- Al1 La2 Si2 (Immm, #71): HSE06 hybrid DFT D(E) averaged from about 0.2 eV below to about 0.2 eV above EF 0.498 states/eV per atom, shear modulus (VRH average) 53.46 GPa, VRH-averaged elastic modulus E 129.6 GPa, νH 0.212, longitudinal acoustic velocity (polycrystalline average) 5.346 km/s, vt (polycrystal) 3.231 km/s
- Hf2B (R-3m): HSE06 hybrid DFT D(E) averaged from about 0.2 eV below to about 0.2 eV above EF 0.419 states/eV per atom
- Ta2V2GeSi (P4mm): DFT (PBEsol) D(E) averaged from about 0.2 eV below to about 0.2 eV above EF 0.539 states/eV per atom, direction-averaged Drude plasma frequency 3.783 eV, free-carrier plasma energy in the ab plane 3.795 eV, ħω_p,c 3.760 eV, orientation-averaged ρλ product 14.72 10⁻¹⁶ Ω m², in-plane ρλ product 14.94 10⁻¹⁶ Ω m²
- Ag1 Au4 Sb3 Sr2 (P-4m2, #115): r2SCAN+SOC D(E) averaged from about 0.2 eV below to about 0.2 eV above EF 0.295 states/eV per atom
- Pd1 Sb1 V6 (Pm-3, #200): r2SCAN meta-GGA (remark: doubtful: two programs disagree under PBEsol) D(E) averaged from about 0.2 eV below to about 0.2 eV above EF 0.996 states/eV per atom
- Re1 S3 Se1 V1 (P3m1, #156): DFT-LDA D(E) averaged from about 0.2 eV below to about 0.2 eV above EF 0.663 states/eV per atom
- Ag4 Pd1 Sr1 (P-6m2, #187), -1% (10-10) biaxial strain: r2SCAN meta-GGA D(E) averaged from about 0.2 eV below to about 0.2 eV above EF 0.284 states/eV per atom, E(ε) − E(0) 1.934 meV per atom, mean in-plane stress σ∥ (positive = tensile) -1.470 GPa
- Pd3 Pt1 W2 (Pmm2, #25): DFT-LDA D(E) averaged from about 0.2 eV below to about 0.2 eV above EF 0.566 states/eV per atom
- Cu3Zn (Pmm2): DFT (PBEsol) D(E) averaged from about 0.2 eV below to about 0.2 eV above EF 0.264 states/eV per atom, mean Fermi speed 9.797 10⁵ m/s, direction-averaged Drude plasma frequency 8.186 eV, orientation-averaged ρλ product 7.944 10⁻¹⁶ Ω m²
- Ga4PNSb2 (Amm2): SCAN+rVV10 D(E) averaged from about 0.2 eV below to about 0.2 eV above EF 0.296 states/eV per atom
- In1 Pd1 Pt1 (C2/m, #12): DFT (PBEsol) D(E) averaged from about 0.2 eV below to about 0.2 eV above EF 0.332 states/eV per atom, shear modulus (VRH average) 56.68 GPa, VRH-averaged elastic modulus E 153.8 GPa, direction-averaged Drude plasma frequency 5.344 eV, orientation-averaged ρλ product 13.41 10⁻¹⁶ Ω m², νH 0.357
- Al1 Ba2 Si1 (Amm2, #38): r2SCAN meta-GGA D(E) averaged from about 0.2 eV below to about 0.2 eV above EF 0.716 states/eV per atom, mean Fermi speed 2.373 10⁵ m/s, direction-averaged Drude plasma frequency 1.995 eV, orientation-averaged ρλ product 32.62 10⁻¹⁶ Ω m²
- Al3 Rh1 (Cmcm, #63): WC D(E) averaged from about 0.2 eV below to about 0.2 eV above EF 0.257 states/eV per atom
- C2 Ti3 (R-3m, #166): HSE06 hybrid DFT D(E) averaged from about 0.2 eV below to about 0.2 eV above EF 0.383 states/eV per atom
- As1 Ba1 F1 (Cmcm, #63), +2% (001) biaxial strain, out-of-plane dimension fixed: SG4 (remark: doubtful) D(E) averaged from about 0.2 eV below to about 0.2 eV above EF 0.164 states/eV per atom
- Cu1 Sn1 Zr1 (P-6m2, #187): DFT-LDA D(E) averaged from about 0.2 eV below to about 0.2 eV above EF 0.448 states/eV per atom
- Au3 Ba1 Ga1 (I4mm, #107): optB88-vdW D(E) averaged from about 0.2 eV below to about 0.2 eV above EF 0.444 states/eV per atom
- As1 Ga1 In1 Sb1 (P4/nmm, #129): r2SCAN meta-GGA (remark: doubtful) D(E) averaged from about 0.2 eV below to about 0.2 eV above EF 0.328 states/eV per atom
- CoAlCu (I4mm): DFT (PBEsol) D(E) averaged from about 0.2 eV below to about 0.2 eV above EF 0.498 states/eV per atom, mean Fermi speed 3.757 10⁵ m/s, shear modulus (VRH average) 81.01 GPa, VRH-averaged elastic modulus E 210.6 GPa, νH 0.300, longitudinal acoustic velocity (polycrystalline average) 6.279 km/s
- Ni2 Sn1 Zr2 (Cmmm, #65): OFR2 D(E) averaged from about 0.2 eV below to about 0.2 eV above EF 0.614 states/eV per atom
- C5 Mo1 Nb2 W2 (P3m1, #156): HSE06 hybrid DFT D(E) averaged from about 0.2 eV below to about 0.2 eV above EF 0.326 states/eV per atom
- Al3 Ge1 Sr2 (P-6m2, #187): TASK D(E) averaged from about 0.2 eV below to about 0.2 eV above EF 0.337 states/eV per atom
- Ba1 Ca1 Si2 Zn2 (P-3m1, #164), cell parameters taken from BaCaZn₂Ge₂: HSEsol D(E) averaged from about 0.2 eV below to about 0.2 eV above EF 0.108 states/eV per atom
- Te4 Ti1 Zr1 (C2/m, #12), uniaxial strain ∥ [100]: +2.4%: DFT-LDA D(E) averaged from about 0.2 eV below to about 0.2 eV above EF 0.389 states/eV per atom, E(ε) − E(0) 2.012 meV per atom, uniaxial normal stress (compression negative) 0.865 GPa
- Ge1 Sc2 Si1 (Amm2, #38), sheared by +1.12% between the [010] and [001] axes: HSE06 hybrid DFT D(E) averaged from about 0.2 eV below to about 0.2 eV above EF 0.390 states/eV per atom, mean Fermi speed 5.744 10⁵ m/s, E(ε) − E(0) 0.413 meV per atom, shear stress τ 0.649 GPa
- Ca1 Ge1 H1 Pt1 (P4/nmm, #129): BEEF-vdW D(E) averaged from about 0.2 eV below to about 0.2 eV above EF 0.389 states/eV per atom
- Au2 Ba2 Sn1 (Immm, #71), +1.5% (100) biaxial strain: LDA (VWN) D(E) averaged from about 0.2 eV below to about 0.2 eV above EF 0.379 states/eV per atom
- AgGa3 (P4/mmm): r2SCAN meta-GGA D(E) averaged from about 0.2 eV below to about 0.2 eV above EF 0.318 states/eV per atom, elastic stiffness constant C11 88.38 GPa, elastic stiffness constant C12 61.92 GPa, elastic stiffness constant C13 53.72 GPa, elastic stiffness constant C33 109.7 GPa, elastic stiffness constant C44 -0.11 GPa
- Al3 Mg1 Sr1 (I-4m2, #119): BEEF-vdW D(E) averaged from about 0.2 eV below to about 0.2 eV above EF 0.271 states/eV per atom
- Hf1 Se4 Ti1 (P2/m, #10), +2% (100) biaxial strain, out-of-plane dimension fixed: rVV10 D(E) averaged from about 0.2 eV below to about 0.2 eV above EF 0.219 states/eV per atom, E(ε) − E(0) 7.452 meV per atom, mean in-plane stress σ∥ (positive = tensile) 2.433 GPa
- Ni3 Sn4 (C2/m, #12), under 20 GPa: TPSS D(E) averaged from about 0.2 eV below to about 0.2 eV above EF 0.336 states/eV per atom
- Ga1 Pt1 Sr1 Zn2 (Imm2, #44): HSE06 hybrid DFT D(E) averaged from about 0.2 eV below to about 0.2 eV above EF 0.392 states/eV per atom, shear modulus (VRH average) 22.64 GPa, VRH-averaged elastic modulus E 60.66 GPa, νH 0.340, longitudinal acoustic velocity (polycrystalline average) 3.469 km/s, vt (polycrystal) 1.709 km/s